Simulation summary

crystal	space group	system	theory	remark	result
CdHg2S3	I-4m2, no. 119	neutral S interstitial (S_{i}), 30-atom cell, from the pure elements	BLYP	doubtful: it includes the strain energy of another functional's geometry	defect formation energy 1.85 eV
W4Mo3	C2/m, no. 12	(0 0 1) face, 15.6 Å film	PBEsol	-	surface energy γ 4.07 J m-2
KNbO3 (potassium niobate)	R-3, no. 148	-	MS0	-	theoretical smallest valence-to-conduction band gap at the same k-point 4.480 eV
ordered Sc0.5Al0.5N	C2/m, no. 12	Sn-on-Al substitution (SnAl) (site 3 of 3), 1 in 8	vdW-DF2	doubtful: it includes the strain energy of another functional's geometry	ΔE_sub 5.15 eV
CuIn3	P2_1/m, no. 11	-	PBEsol	-	formation energy per atom 0.03 eV per atom
PdAu4Ag3	I4/mmm, no. 139	(1 0 0) face, 10.1 Å film	r2SCAN	-	mean nearest-neighbour distance 2.848 Å; geometric slab thickness excluding atomic radii 8.281 Å; shortest interatomic distance d_min 2.810 Å
MnNi2Cu	I4/mmm, no. 139	-	HSEsol	-	theoretical band gap 0.00 eV
In3Ga4Sb7	I-4m2	neutral Sb vacancy (site 3 of 4), 28-atom cell, from the pure elements	PBEsol	-	defect formation energy 2.84 eV
BaMgAuGa2	Imm2, no. 44	(0 1 0) face, 11.4 Å film	PBEsol	-	work function Φ 3.44 eV
Y2IrNi	P2_1/m, no. 11	-	PBEsol	-	ΘD (elastic) 246.8 K
Ba4SeTe3	Pmmm	P substituting for Te (site 2 of 2), 1 in 12	r2SCAN	doubtful: the run may have ended in a false, metastable or unconverged electronic or spin state	largest single-site spin moment (m_max) 0.625 μ_B
Sc5BiSe4	Immm, no. 71	(1 0 0) face, 7.8 Å film	r2SCAN+SOC	-	work function Φ 3.40 eV
Cs2OsO2Cl4	I4/mmm, no. 139	(1 0 0) face, 3.6 Å film	HISS	-	theoretical band gap 4.35 eV
V2Pt	I4/mmm, no. 139	-	PBEsol+DMFT	-	largest screened d-shell local moment in the paramagnetic phase 0.315 μ_B; largest instantaneous d-electron local moment 1.933 μ_B; effective mass enhancement 1.355
KThCuS3	Cmcm, no. 63	neutral Cu vacancy (VCu), 36-atom cell, from the pure elements	r2SCAN	-	defect formation energy 1.48 eV
CrIn2Se4	Imma, no. 74	neutral Cr antisite on the In site (CrIn) (6-fold site), 28-atom cell	HSE12s	-	net spin magnetisation per cell 18.49 μ_B; largest single-site spin moment (m_max) 3.652 μ_B
Na2CN2 (disodium cyanamide)	C2/m, no. 12	(1 0 0) face, 9.5 Å film	SOGGA	-	ionization energy 4.02 eV
Sr8Sb5S	I-4, no. 82	-	r2SCAN	-	a-axis length 9.837 Å; cell length c 10.00 Å
Ba3SnN	P6_3/mmc, no. 194	neutral Ba vacancy (VBa), 30-atom cell	optPBE-vdW	-	average DOS within approximately ±0.4 eV of the Fermi level 0.946 states/eV per atom
ordered Sn0.5Si0.125Ge0.375	P3m1, no. 156	-	r2SCAN	-	mass density 5.284 g/cc; mean nearest-neighbour distance 2.533 Å; a-axis length 4.305 Å; cell length c 14.11 Å; mean Ge–neighbor distance (4 nearest neighbors) 2.592 Å; mean Si–neighbor distance (4 nearest neighbors) 2.569 Å
Ge	P43212	Re substituting for Ge (site 1 of 2), 1 in 48	WC	-	net spin magnetisation per cell 0.957 μ_B; largest single-site spin moment (m_max) 0.692 μ_B
Mg4NiAu2	R-3m, no. 166	(10-10) face, 6.4 Å film	HSEsol	-	theoretical band gap 0.00 eV
ordered Hf0.75Ti0.25Se2	P-3m1, no. 164	P-on-Se substitution (PSe) (site 3 of 4), 1 in 24	HSE06+D3(BJ)	-	theoretical maximum bandgap in the neighbourhood of the Fermi energy 0.329 eV; theoretical occupied-unoccupied gap 0.000 eV
MnFe3Co	Imm2, no. 44	(0 1 0) face, 5.2 Å film	HSE06	-	theoretical band gap 0.00 eV